Calculated properties

DFT (r2SCAN) run on amorphous indium zinc oxide with an atomic In:Zn ratio of 1:2, O atom (bonded to 2 In and 2 Zn; 3.01 Å from the defect) at an O vacancy holding one H (charge +1; as H on metal; the missing O was bonded to 3 Zn; nearest metals Zn at 1.7 Å, Zn at 1.8 Å, Zn at 2.7 Å, Zn at 2.9 Å and Zn at 3.2 Å) (remark: such values missed their lab check; a learned potential made the glass) finished: ¹⁷O quadrupolar coupling constant C_Q = 2.38 MHz, quadrupolar asymmetry = 0.56
DFT (r2SCAN) run on amorphous gallium zinc oxide with an atomic Ga:Zn ratio of 5:1, O atom (bonded to 3 Ga; 2.94 Å from the defect) at an O vacancy with two H 2.7 and 4.2 Å away (charge +2; as one H on metal and a hydroxyl; the missing O was bonded to 3 Ga; the metals nearest to the vacant site are Ga at 2.0 Å, Ga at 2.1 Å, Ga at 2.4 Å, Ga at 2.8 Å and Ga at 3.4 Å) (remark: such values missed their lab check; a learned potential made the glass) finished: ¹⁷O quadrupolar coupling constant C_Q = 5.47 MHz, quadrupolar asymmetry = 0.45
LAK on r2SCAN geometries run on amorphous indium gallium oxide with an atomic In:Ga ratio of 1:1, O atom (bonded to 2 In and 1 Ga; 2.54 Å from the defect) at an O vacancy (charge +2; the missing O was bonded to 3 In; nearest metals In at 2.7 Å, In at 2.7 Å, Ga at 2.8 Å, In at 2.9 Å and In at 3.2 Å) (remark: such values missed their lab check; a learned potential made the glass) finished: ¹⁷O quadrupolar coupling constant C_Q = 4.74 MHz
HSE06 on r2SCAN geometries run on amorphous indium gallium zinc oxide with an atomic ratio of In:Ga:Zn = 1:3:2, O atom (bonded to 2 Ga and 1 Zn; 4.00 Å from the defect) at an O vacancy holding two H (charge 0; as two H on metals; the missing O was bonded to 1 Ga and 3 Zn; nearest metals Zn at 1.7 Å, Zn at 2.0 Å, Ga at 2.3 Å, Zn at 2.9 Å and Ga at 3.2 Å) (remark: such values missed their lab check; a learned potential made the glass) finished: ¹⁷O quadrupolar coupling constant C_Q = 6.09 MHz
DFT (r2SCAN) run on amorphous gallium zinc oxide with an atomic Ga:Zn ratio of 1:5, O atom (bonded to 3 Zn; 3.63 Å from the defect) at interstitial H (charge -1; as a hydroxyl; nearest metals Zn at 2.4 Å, Zn at 2.5 Å, Zn at 2.6 Å, Zn at 2.6 Å and Zn at 2.8 Å) (remark: such values missed their lab check; a learned potential made the glass; it may ionize in a larger cell; metals trap two of the electrons, and in HSE06 such forms are almost never as stable as charge +1; includes a lasting rearrangement of the glass) finished: ¹⁷O quadrupolar coupling constant C_Q = 3.57 MHz, quadrupolar asymmetry = 0.21
DFT (r2SCAN) run on amorphous In-Zn oxide (In:Zn = 5:1), O atom (bonded to 3 In and 1 Zn at 2.12 to 2.32 Å), defect-free, quenched sample 7 (remark: such values missed their lab check; a learned potential made the glass) finished: ¹⁷O quadrupolar coupling constant C_Q = 3.67 MHz, quadrupolar asymmetry = 0.33
DFT (r2SCAN) run on amorphous gallium zinc oxide with an atomic Ga:Zn ratio of 1:1, O atom (bonded to 2 Ga and 1 Zn at 1.87 to 2.01 Å), quenched sample no. 8, free of defects (remark: such values missed their lab check; a learned potential made the glass) finished: ¹⁷O quadrupolar coupling constant C_Q = -3.03 MHz, quadrupolar asymmetry = 0.88
HSE06 on r2SCAN geometries run on amorphous indium gallium zinc oxide with an atomic ratio of In:Ga:Zn = 2:3:1, O atom (bonded to 1 In, 2 Ga and 1 Zn; 3.09 Å from the defect) at interstitial H (charge -1; as H on metal; nearest metals Zn at 1.6 Å, Zn at 1.8 Å, In at 2.6 Å, Ga at 3.1 Å and Ga at 3.4 Å) (remark: such values missed their lab check; a learned potential made the glass; usually not the lowest form at this charge; includes a lasting rearrangement of the glass) finished: ¹⁷O quadrupolar coupling constant C_Q = 3.63 MHz